compound	symmetry	functional	number of 5p electrons per tin atom in filled states	mean energy of the filled tin 5p states measured from the Fermi level [eV]
Sc$_{12}$Ni$_{6}$Sn	Im-3, no. 204	DFT-r2SCAN	3.6	-2.47